Relaxed structures from a DFT study of interstitial H near the interface of Al2O3 on In0.5Ga0.5As(110)

They can include metastable forms and reference structures, such as a clean host or a free molecule. Learned potentials proposed many of the starting structures, and made any amorphous part.

A periodic cell (Al120As108Ga60H9In48O180, charge -1), relaxed in HSE06:
525
Lattice="11.849 12.4576 0 -11.849 12.4576 0 0.4713 -0.3127 30.4117" pbc="T T T"
As 1.78 3.981 0.085
As 1.637 8.177 0.187
As 7.36 8.244 0.19
As -4.488 8.25 0.192
As 1.644 16.553 0.163
As 1.618 20.63 0.201
As -10.293 12.368 0.32
As 1.632 12.403 0.316
Ga 3.112 6.103 0.443
As -4.054 16.588 0.422
As 7.813 16.59 0.436
Ga 3.091 18.61 0.501
Ga -8.804 14.328 0.636
Ga -2.786 14.365 0.64
Ga -2.941 6.451 0.679
Ga -2.916 10.03 0.726
Ga 8.944 10.004 0.745
Ga 9.076 14.356 0.661
Ga -2.958 18.889 0.675
Ga 2.725 10.25 0.828
Ga -9.171 10.27 0.814
As -4.111 12.28 0.845
As 7.754 12.265 0.837
Ga 2.75 14.519 0.887
H -3.284 12.297 2.117
H 8.58 12.28 2.11
In 0.322 4.065 2.255
In 0.275 8.184 2.428
In 0.222 16.567 2.369
In 0.271 20.658 2.447
As -1.364 6.132 2.537
In -5.797 8.212 2.472
In 6.056 8.175 2.471
In -11.681 12.337 2.5
In 0.163 12.34 2.493
In -5.76 16.556 2.503
In 6.121 16.605 2.501
As -1.336 2.025 2.627
As 4.443 6.129 2.562
As -1.392 10.217 2.637
As 4.415 10.232 2.61
As -7.449 10.25 2.588
As -1.363 14.472 2.627
As 4.47 14.55 2.628
As -1.408 18.637 2.569
As 4.449 18.607 2.587
In -6.019 12.401 2.721
In 5.852 12.37 2.698
As -7.432 14.541 2.692
As -1.402 22.678 2.662
As 1.69 4.094 4.556
Ga 3.13 6.119 4.64
Ga -2.785 6.155 4.608
As -4.202 8.211 4.577
As 1.743 8.194 4.61
As 7.625 8.211 4.593
As -10.12 12.379 4.631
As 1.729 12.378 4.619
Ga -2.847 14.448 4.65
Ga 9.022 14.457 4.638
As -4.188 16.536 4.612
As 7.673 16.541 4.615
As 1.699 16.556 4.582
Ga -2.816 18.614 4.638
As 1.744 20.66 4.622
Ga -8.769 10.291 4.681
Ga -2.842 10.286 4.657
Ga 3.073 10.281 4.689
Ga 8.992 10.278 4.663
As -4.237 12.366 4.674
As 7.613 12.38 4.667
Ga -8.778 14.494 4.731
Ga 3.071 14.488 4.695
Ga 3.131 18.593 4.66
As -1.468 1.996 6.715
In 0.122 4.079 6.65
As 4.463 6.137 6.721
As -1.469 6.153 6.711
In -5.776 8.218 6.68
In 0.126 8.223 6.665
In 6.055 8.21 6.691
As -7.37 10.3 6.718
As -1.461 10.309 6.708
As 4.475 10.304 6.721
In -11.716 12.382 6.695
In 0.132 12.388 6.692
As -1.471 14.454 6.718
In -5.781 16.529 6.706
In 0.12 16.535 6.672
In 6.075 16.537 6.703
As -1.471 18.611 6.721
As 4.474 18.603 6.728
In 0.119 20.686 6.67
As -1.473 22.768 6.712
In -5.796 12.393 6.778
In 6.056 12.394 6.77
As -7.397 14.467 6.788
As 4.458 14.471 6.754
As 1.691 4.079 8.769
Ga 3.071 6.148 8.764
Ga -2.826 6.155 8.794
As -4.189 8.232 8.772
As 1.708 8.232 8.755
As 7.654 8.228 8.774
Ga -8.762 10.304 8.761
Ga -2.828 10.314 8.774
Ga 3.084 10.304 8.762
Ga 9.015 10.311 8.776
As -10.134 12.384 8.787
As -4.195 12.392 8.842
As 1.716 12.387 8.781
As 7.652 12.393 8.837
Ga -8.776 14.47 8.841
Ga -2.824 14.462 8.804
Ga 3.074 14.473 8.82
Ga 9.027 14.462 8.798
As -4.197 16.532 8.8
As 1.697 16.541 8.777
As 7.655 16.533 8.797
Ga -2.829 18.609 8.802
Ga 3.075 18.613 8.767
As 1.707 20.692 8.757
As 4.461 6.151 10.809
In -5.791 8.225 10.845
In 0.13 8.245 10.848
In 6.054 8.22 10.847
As -7.365 10.313 10.796
As -1.478 10.32 10.841
As 4.484 10.312 10.794
As 4.465 18.613 10.81
In 0.128 20.703 10.85
As -1.483 22.776 10.841
In 0.131 -0.067 10.872
As -1.471 2.011 10.885
In 0.134 4.077 10.88
As -1.462 6.158 10.881
In -5.809 12.412 10.911
In 0.132 12.394 10.868
In 6.04 12.412 10.906
As -7.412 14.472 10.92
As -1.471 14.47 10.889
As 4.44 14.474 10.903
In -5.799 16.533 10.877
In 0.134 16.535 10.886
In 6.053 16.536 10.873
As -1.462 18.615 10.885
Ga -2.93 10.342 12.849
Ga 8.915 10.34 12.847
As 1.761 4.083 12.949
Ga -2.85 6.161 12.947
Ga 3.113 6.162 12.866
As 1.758 8.249 12.898
Ga -8.686 10.314 12.866
Ga 3.163 10.313 12.863
As -10.097 12.362 12.94
As 1.754 12.362 12.934
As 1.764 16.543 12.95
Ga -2.853 18.615 12.949
Ga 3.114 18.623 12.865
As 1.756 20.707 12.898
As -4.238 8.22 12.953
As 7.609 8.218 12.953
As -4.264 12.434 13.016
As 7.585 12.435 13.012
Ga -8.737 14.45 13.026
Ga -2.865 14.475 12.956
Ga 3.114 14.45 13.013
Ga 8.985 14.476 12.95
As -4.244 16.554 12.991
As 7.608 16.557 12.987
In 0.099 8.315 14.926
As -1.575 10.285 14.859
As -7.269 10.387 14.884
As 4.584 10.388 14.878
In 0.006 12.34 14.88
In 11.853 12.339 14.884
In 0.092 20.769 14.921
As -1.578 22.742 14.856
As -1.389 2.047 14.954
In 0.192 4.102 15.034
As -1.418 6.169 14.99
As 4.38 6.16 14.98
In -5.842 8.212 15.044
In 6.005 8.209 15.043
As -1.388 14.504 14.959
In 0.194 16.557 15.035
As -1.42 18.621 14.989
As 4.383 18.62 14.978
In -5.849 16.54 15.093
In 6 16.542 15.086
As -7.393 14.454 15.161
As 4.459 14.455 15.15
In -5.614 12.449 15.312
In 6.238 12.45 15.307
Ga 2.609 6.446 16.696
Ga -8.843 10.284 16.736
Ga 3.019 10.295 16.734
Ga 2.611 18.903 16.692
Ga -2.913 10.274 16.932
Ga 8.934 10.274 16.928
As -10.225 12.362 16.925
As 1.629 12.367 16.92
Ga -2.835 6.048 17.007
Ga -9.044 14.489 17.03
Ga 2.81 14.49 17.022
As -3.952 16.321 16.958
As 7.895 16.327 16.953
Ga -2.837 18.501 17.005
As 1.371 8.477 17.136
As 1.358 20.924 17.132
As -4.275 8.085 17.176
As 7.573 8.083 17.172
Ga 9.539 14.284 17.246
As 1.479 4.25 17.326
Ga -2.301 14.273 17.256
As 1.487 16.708 17.324
As -4.03 12.451 17.439
As 7.82 12.454 17.436
H -7.902 10.363 18.011
H 3.966 10.395 18.004
H -4.737 16.441 18.246
H 7.117 16.439 18.246
O 3.579 6.633 18.336
O -1.517 9.978 18.299
O 3.584 19.095 18.331
O -1.519 22.435 18.294
O -1.091 2.795 18.446
O -1.08 15.256 18.444
O -1.893 5.536 18.85
O -8.459 13.912 18.906
O 3.397 13.911 18.902
O -1.892 17.992 18.851
Al -0.55 4.403 19.068
O -1.379 12.918 19.053
O 10.462 12.913 19.062
O -6.874 16.519 19.149
O 4.981 16.52 19.146
Al -0.542 16.865 19.07
Al -0.866 11.329 19.22
Al 10.985 11.327 19.215
Al -9.755 12.597 19.295
Al 2.098 12.595 19.289
Al 3.789 5.284 19.416
Al 3.794 17.743 19.409
Al 3.857 7.849 19.576
Al -4.809 8.441 19.626
Al 7.037 8.438 19.62
O -6.681 9.027 19.586
O 5.161 9.024 19.581
Al 3.865 20.309 19.572
Al -2.112 9.099 19.737
O -3.801 9.869 19.695
O 8.042 9.867 19.69
O 0.794 11.172 19.733
Al -2.114 21.555 19.731
O 0.794 23.628 19.738
O -3.087 7.656 19.88
O -3.09 20.112 19.877
Al -0.704 1.802 19.956
Al -0.692 14.262 19.953
Al -7.835 15.139 20.005
Al 4.018 15.14 19.998
O -5.583 11.565 20.074
O 6.261 11.567 20.067
O 2.772 4.084 20.239
O 3.197 11.278 20.25
O 2.779 16.543 20.235
O 1.091 1.363 20.268
Al -2.851 6.022 20.259
O 2.295 8.369 20.348
Al -6.993 10.612 20.344
Al 4.852 10.612 20.329
O -8.649 11.275 20.25
O 1.102 13.816 20.27
Al -2.857 18.477 20.254
O 2.3 20.825 20.341
O 0.721 5.714 20.432
O -5.921 14.752 20.42
O 5.932 14.755 20.423
Al -5.62 16.469 20.41
Al 6.235 16.473 20.408
O 0.725 18.168 20.422
O -4.504 5.38 20.539
O 4.517 6.505 20.525
Al 1.886 10.106 20.542
O -4.509 17.835 20.538
O 4.526 18.962 20.518
Al 1.89 22.562 20.541
O -0.924 3.602 20.724
O -0.566 8.534 20.679
O -0.91 16.057 20.723
O -0.562 20.991 20.665
O -1.78 10.727 20.773
O 10.065 10.723 20.767
Al -3.76 11.194 20.773
Al 8.093 11.195 20.765
Al -5.542 13.129 20.775
Al 6.308 13.129 20.767
Al 0.79 7.397 20.915
Al 0.794 19.854 20.902
O -3.811 12.976 21.115
O 8.036 12.977 21.119
O -5.152 7.946 21.398
O 6.689 7.941 21.391
Al 1.657 4.622 21.501
Al 1.66 17.076 21.495
Al 5.925 6.318 21.613
Al 5.933 18.78 21.608
O -1.182 13.65 21.689
O 10.653 13.659 21.697
O -8.317 14.602 21.684
O 3.541 14.6 21.679
Al 1.837 1.796 21.795
Al 1.849 14.245 21.796
O -2.02 5.924 21.876
O -6.419 16.963 21.92
O 5.441 16.964 21.922
O -2.02 18.379 21.866
Al -0.671 9.941 21.983
Al -0.665 22.398 21.971
O -6.875 10.179 22.109
O 4.969 10.185 22.1
O -6.63 12.861 22.076
O 5.229 12.866 22.079
Al -1.632 4.19 22.247
O 1.187 9.958 22.157
Al -2.838 13.859 22.23
Al 8.998 13.866 22.24
Al -1.634 16.647 22.237
O 1.19 22.408 22.155
O -4.096 10.483 22.403
O 7.746 10.483 22.393
O 1.121 3.21 22.524
Al 6.446 9.255 22.541
O 1.133 15.661 22.519
Al -5.397 9.255 22.556
O -3.105 15.591 22.596
O 8.738 15.599 22.615
O 2.616 5.439 22.729
O 0.568 7.083 22.724
O 2.622 17.893 22.724
O 0.572 19.537 22.712
Al -1.219 7.148 23.011
O -10.46 12.966 22.951
O 1.41 12.962 22.964
Al -7.046 14.415 23.013
Al 4.813 14.423 23.002
Al -1.216 19.603 22.994
Al -0.387 12.877 23.06
Al 11.446 12.88 23.065
O 5.184 6.588 23.18
O -1.429 8.876 23.191
Al -7.109 11.599 23.246
Al 4.748 11.601 23.238
O 5.191 19.051 23.174
O -1.437 21.33 23.167
Al 4.311 5.022 23.349
O -0.809 11.238 23.297
O 11.034 11.235 23.289
Al 4.32 17.487 23.346
O -0.725 4.382 23.736
Al 1.955 9.664 23.726
O -2.905 12.888 23.707
O 8.936 12.888 23.715
O -0.716 16.843 23.719
Al 1.962 22.114 23.725
O 2.881 8.183 23.831
O 2.891 20.632 23.825
Al 1.961 6.619 23.929
O -5.415 14.411 23.886
O 6.441 14.417 23.89
Al 1.966 19.077 23.916
Al -3.905 11.394 23.959
Al 7.946 11.382 23.951
O 4.271 15.871 24.046
O -8.645 10.876 24.136
O 3.2 10.894 24.137
O -7.796 13.172 24.144
Al -4.265 15.738 24.099
Al 7.582 15.754 24.117
O -7.585 15.868 24.057
O -5.714 8.729 24.185
O 6.124 8.735 24.168
O -5.602 11.691 24.181
O 6.247 11.682 24.185
O 4.082 13.186 24.16
Al 0.461 2.996 24.32
Al 0.462 15.451 24.3
O -0.682 1.561 24.377
Al 4.516 7.65 24.404
O -0.67 14.016 24.365
Al 4.526 20.109 24.404
Al -9.534 13.03 24.472
Al 2.339 13.027 24.49
O -1.73 6.709 24.627
Al -1.14 10.043 24.603
O -4.904 17.212 24.615
O -1.712 19.171 24.616
Al -1.142 22.484 24.583
O 6.916 17.206 24.663
O 3.582 6.033 24.912
O 0.687 9.69 24.918
O 8.852 10.263 24.946
O 3.599 18.482 24.91
O 0.679 22.111 24.9
O 2.053 2.239 24.962
O -2.988 10.281 24.957
O 2.06 14.699 24.959
Al -2.354 13.729 25.225
Al 9.49 13.737 25.232
Al -0.615 5.339 25.276
Al -5.878 13.09 25.315
Al 5.985 13.109 25.28
O -3.03 15.367 25.328
Al -0.602 17.802 25.257
O 0.898 6.408 25.4
O 8.804 15.372 25.353
O 0.915 18.857 25.39
Al -8.156 15.233 25.6
Al 3.689 15.253 25.581
O 0.25 3.851 25.876
Al -5.303 8.516 25.907
Al 6.553 8.516 25.881
O -4.126 12.914 25.947
O 0.245 16.303 25.855
Al 3.322 11.036 25.976
Al -8.541 11.066 25.982
O -9.884 12.224 25.984
O 2.052 12.264 26.043
O 7.71 12.916 25.954
O -4.303 19.492 26.025
O -4.332 7.015 26.074
O -7.032 8.171 26.121
O 4.816 8.201 26.111
Al -2.583 7.036 26.156
Al -4.976 17.792 26.234
Al -2.558 19.501 26.15
O -6.911 11.455 26.27
O 4.931 11.483 26.301
O -6.867 14.225 26.335
O 5.004 14.259 26.338
Al 6.842 17.772 26.292
O -1.088 22.767 26.347
O -1.083 10.33 26.375
Al 3.787 5.61 26.644
Al 3.775 18.08 26.644
O 2.99 3.996 26.741
O 2.99 16.452 26.738
O -1.665 5.649 26.76
O 2.517 9.72 26.823
Al 0.647 9.956 26.773
Al -2.877 10.115 26.785
Al 8.983 10.098 26.777
O -1.618 18.13 26.755
O 2.511 22.186 26.814
Al 0.641 22.41 26.751
O -4.72 9.831 26.924
O 7.133 9.822 26.91
O -1.749 13.889 26.863
O 10.061 13.873 26.884
O 5.399 5.502 27.014
Al 1.181 6.826 27.15
Al -2.837 15.523 27.122
O 5.364 17.899 27.078
Al 1.18 19.285 27.141
Al 8.967 15.509 27.156
Al 1.327 3.676 27.292
O -2.405 8.38 27.274
Al 1.32 16.131 27.255
O -2.401 20.831 27.288
O 2.902 6.97 27.427
O -4.048 16.829 27.427
O 2.896 19.438 27.426
Al 3.738 8.572 27.506
O 7.716 16.764 27.487
Al 3.731 21.045 27.498
O 0.297 8.287 27.583
O 0.296 20.741 27.578
Al 5.758 10.736 27.679
Al -6.104 10.766 27.683
Al -3.948 12.828 27.718
Al 7.925 12.797 27.719
O 0.91 1.969 27.8
Al -10.143 12.772 27.766
Al 1.758 12.778 27.826
O 0.947 14.435 27.817
O 0.754 17.734 27.95
O 0.461 23.914 27.941
O 0.731 5.287 27.958
O -2.787 11.491 27.97
O 0.492 11.467 27.957
O 9.075 11.462 27.974
O -8.499 12.977 28.096
Al 4.958 13.663 28.083
Al -0.786 1.859 28.242
O 3.394 12.999 28.25
Al -6.944 13.73 28.198
Al -0.762 14.318 28.235
O -3.8 14.487 28.237
O -1.462 3.511 28.311
Al -1.004 5.214 28.346
O 6.285 12.333 28.291
O -5.581 12.371 28.282
O 8.026 14.446 28.268
O -1.429 15.973 28.298
Al -0.982 17.675 28.345
O -7.115 9.599 28.459
O 4.738 9.588 28.466
Al -1.194 8.259 28.614
Al -1.185 20.709 28.623
Al -1.14 11.489 28.773
Al 10.714 11.478 28.806
O -6.431 15.281 28.753
Al -4.864 15.865 28.77
Al 6.942 15.772 28.859
O 5.423 15.022 29.023
O -1.351 6.612 29.34
O -1.338 19.06 29.349
O -1.284 9.821 29.476
O -1.158 13.173 29.491
O 10.674 13.171 29.502
O -1.276 22.263 29.497
H 4.683 5.914 29.733
H 4.637 18.296 29.761
H -7.106 13.496 30.154
